Simulation summary

Crystal, Case, Functional, Remark, Result
alpha-quartz SiO2, "Sn–H complex (Sn(Si)–H(i)), charge 0, spin 1/2, about C1 symmetry, nucleus: O with 1 Si at 1.61 Å and 1 Sn at 1.95 Å, 1.95 Å from the atom with the most spin", hybrid DFT (HSE06), -, ¹⁷O A-tensor eigenvalue of smallest magnitude -40.4 MHz; ¹⁷O A-tensor eigenvalue of intermediate magnitude -40.9 MHz; oxygen-17 hyperfine interaction tensor eigenvalue farthest from zero -103 MHz; core-polarization contribution to the ¹⁷O isotropic hyperfine coupling constant 16.3 MHz
rupture of the Si–O bond in the Si(OH)2-O moiety of the Si(OH)2O(SiH2O) ring (a cluster mimicking strained SiO2) by HF in aqueous medium, "3 additional explicit water molecules, 1 M etchant, associative mechanism", DLPNO-CCSD(T)/CBS//B3LYP-D4 plus ωB97M-V/SMD solvation, this method missed its lab check, maximum Gibbs energy rise from the reactants or any minimum to a later transition state at 25 °C 36.7 kJ/mol; log10(k_Eyring/s⁻¹) per bond at 25 °C with 1 mol/L etchant 6.4
gaseous ZrF3(PMe3), name: trifluoro(trimethylphosphine)zirconium, ωB97M-V//ωB97X-D3(BJ), not checked against measurements; a ground state's spin is unsure, EA_adiab 0.27 eV
a-Ga-Zn-O (cation ratio Ga:Zn = 1:2), "Ga atom (bonded to 4 O; 3.51 Å from the defect) at interstitial H (charge -1; as H on metal; nearest metals Zn at 1.7 Å, Zn at 1.7 Å, Zn at 2.6 Å, Ga at 2.6 Å and Zn at 3.4 Å)", LAK on r²SCAN geometries, such values missed their lab check; a learned potential made the glass; usually not the lowest form at this charge, ⁷¹Ga quadrupolar coupling constant C_Q -12.7 MHz